Computed values

At the r²SCAN level, Cl segregated at the Σ5 (210)[001] symmetric tilt grain boundary in fcc Cu (1 solute atom per 0.86 nm²) (remark: not checked against measurements) shows an E(solute at its most stable site on either fracture surface) − E(solute on a substitutional site in bulk Cu) of -4.16 eV.